* θ-aluminium oxide, oxygen–aluminum divacancy (V$_\text{O}$–V$_\text{Al}$), charge -2, spin 1/2, on the Al site with 4 O at a mean 1.77 Å and the O site with 3 Al at a mean 1.83 Å, about Cs symmetry, nucleus: Al with 6 O at 1.84 to 1.96 Å, part of the defect, 4.75 Å from the atom with the most spin: DD-PBE0 on HSE06 geometries (remark: the isotropic part lacks core polarization) isotropic component of the aluminum-27 hyperfine interaction -0.42 MHz, axial part b of the aluminum-27 hyperfine interaction (A∥ = A$_{iso}$ + 2b) 0.29 MHz
* wurtzite AlN [P63mc], C on N's site, charge 0, spin 1/2, about Cs symmetry, nucleus: Al with 3 N at 1.87 to 1.89 Å and 1 C at 2.03 Å, 2.03 Å from the atom with the most spin: HSE06 (remark: the isotropic part lacks core polarization) isotropic component of the aluminum-27 hyperfine interaction 52.6 MHz, axial part b of the aluminum-27 hyperfine interaction (A∥ = A$_{iso}$ + 2b) 17.6 MHz
* diamond cubic elemental silicon [Fd-3m, No. 227], platinum-aluminum pair (Pt$_\text{Si}$–Al$_\text{Si}$), charge 0, spin 1/2, about C1 symmetry, nucleus: Al with 3 Si at 2.43 to 2.45 Å and 1 Pt at 2.44 Å, part of the defect, 3.86 Å from the atom with the most spin: r2SCAN on HSE06 geometries (remark: the isotropic part lacks core polarization) isotropic component of the aluminum-27 hyperfine interaction -14.2 MHz, axial part b of the aluminum-27 hyperfine interaction (A∥ = A$_{iso}$ + 2b) -0.93 MHz
* monoclinic indium gallium zinc oxide [P2/m, No. 10], vacancy-aluminum pair (V$_\text{Zn}$–Al$_\text{Zn}$), Ga and Zn ordered in rows, charge 0, spin 1/2, about C1 symmetry, nucleus: Al with 5 O at 1.81 to 1.98 Å, part of the defect, 4.08 Å from the atom with the most spin: r2SCAN on HSE06 geometries (remark: this charge is never the stable one; the isotropic part lacks core polarization) isotropic component of the aluminum-27 hyperfine interaction -0.21 MHz, axial part b of the aluminum-27 hyperfine interaction (A∥ = A$_{iso}$ + 2b) 0.23 MHz
* orthorhombic disilicon dinitride oxide [Cmc2$_1$, No. 36], aluminum-on-silicon substitution (Al$_\text{Si}$), charge +1, spin 1, about C1 symmetry, nucleus: Al with 1 O at 1.67 Å and 3 N at 1.79 to 1.90 Å, part of the defect, 1.88 Å from the atom with the most spin: PBEsol on HSE06 geometries (remark: the isotropic part lacks core polarization) isotropic component of the aluminum-27 hyperfine interaction -14.0 MHz, axial part b of the aluminum-27 hyperfine interaction (A∥ = A$_{iso}$ + 2b) -0.18 MHz